1. cubic SrZrO3 (Pm-3m): GGA-PBEsol mean electron effective mass 0.49 electron masses
2. cubic thallium lead iodide (TlPbI₃) (Pm-3m): PW91 mean electron effective mass 0.16 electron masses
3. monoclinic LaCN₂Cl (P2₁/m), under biaxial strain of +3% in the (001) plane: optB88-vdW mean electron effective mass 3.04 electron masses
4. trigonal KAlGeO₄ (P31c), lattice fixed to that of KAlSiO₄: r²SCAN mean electron effective mass 0.48 electron masses
5. monoclinic Ge₄SSe₂Te (Pm): GGA-PBEsol (remark: doubtful) mean electron effective mass 0.30 electron masses
6. monoclinic copper gallium chloride (CuGaCl₄) (P2/m): r²SCAN+D3(BJ) (remark: doubtful) mean electron effective mass 0.68 electron masses
7. monoclinic SnPbSSe (Pm): DFT-LDA mean electron effective mass 0.13 electron masses
8. monoclinic cesium hafnium sulfide (Cs₂HfS₃) (P2₁/m), uniaxially strained by -2.25% along [001]: GLLB-SC mean electron effective mass 0.82 electron masses
9. orthorhombic Al₂B₂N₃P (Pmm2), under 2 GPa pressure: GLLB-SC mean electron effective mass 0.44 electron masses
10. InGaAl2O6 (P-3m1): SCAN mean electron effective mass 0.30 electron masses
11. orthorhombic scandium tantalum oxide (Sc₃TaO₇) (C222₁): GGA-PBEsol mean electron effective mass 1.52 electron masses
12. monoclinic lithium hafnium oxide (Li₆Hf₂O₇) (C2/c), under biaxial strain of +1.5% in the (001) plane: GGA-PBE mean electron effective mass 0.83 electron masses
13. rhombohedral ZnGeN₂ (R-3m): WC mean electron effective mass 0.46 electron masses
14. triclinic H₂SeO₃ (P1): r²SCAN+D3(BJ) mean electron effective mass 1.16 electron masses
15. trigonal Pb₃S₂Se (P31m): GGA-PBEsol mean electron effective mass 0.27 electron masses
16. orthorhombic lithium sulfide (Li₂S₃) (Cmc2₁): GGA-PBE mean electron effective mass 0.61 electron masses
17. GeSi7C8 (Cm), on the lattice of SnSi7C8: GGA-PBEsol (remark: doubtful) mean electron effective mass 0.35 electron masses
18. monoclinic cadmium tin oxide (CdSnO₃) (C2/m): GGA-PBE mean electron effective mass 0.19 electron masses
19. cubic NaTaO3 (Pm-3m), +2% biaxial strain in the (001) plane: GGA-PBEsol (remark: doubtful) mean electron effective mass 0.40 electron masses
20. trigonal W₂Se₃Te (P3m1), uniaxially strained by -2% along [11-20]: optB88-vdW (remark: doubtful) mean electron effective mass 0.54 electron masses
21. Sc3Ga2Al3N8 (Pm): DFT-LDA mean electron effective mass 0.31 electron masses
22. cubic NaLaHfTiO₆ (F-43m): r²SCAN (remark: doubtful) mean electron effective mass 0.67 electron masses
23. rutile SnO₂ (P4₂/mnm), (001) in-plane biaxial strain of +1.5%, no out-of-plane cell relaxation: LAK mean electron effective mass 0.20 electron masses [measured: unstrained SnO2 (P42/mnm): electron mass = 0.3 m_e (density-of-states)]
24. Tl2TeCl6 (Fm-3m), +1.5% biaxial strain in the (001) plane, other dimensions held: DFT-LDA mean electron effective mass 0.44 electron masses
25. pyrochlore Cd₂Sb₂O₇: GGA-PBE mean electron effective mass 0.19 electron masses
26. rhombohedral bismuth iron aluminum oxide (Bi₂FeAlO₆) (R3), under biaxial strain of +0.8% in the (11-20) plane: GGA-PBE (remark: doubtful) mean electron effective mass 7.89 electron masses
27. rhombohedral yttrium scandium oxide (Y₃ScO₆) (R3), under biaxial strain of -0.5% in the (10-10) plane: GGA-PBEsol mean electron effective mass 0.65 electron masses
28. layered LiNbO₂, under biaxial strain of -2% in the (11-20) plane: GGA-PBEsol mean electron effective mass 1.22 electron masses
29. tetragonal PbTiO3 (P4mm), -0.8% biaxial strain in the (110) plane: DFT-LDA (remark: doubtful) mean electron effective mass 0.70 electron masses
30. cubic calcium titanium manganese oxide (Ca₂TiMnO₆) (Fm-3m): r²SCAN (remark: not the ground state) mean electron effective mass 0.58 electron masses
31. cubic perovskite KNiF₃ (Pm-3m), uniaxially strained by +2.4% along [110]: GGA-PBE (remark: doubtful) mean electron effective mass 2.30 electron masses
32. trigonal SnSi₇C₈ (P3m1), under biaxial strain of +1.2% in the (0001) plane: GGA-PBEsol mean electron effective mass 0.38 electron masses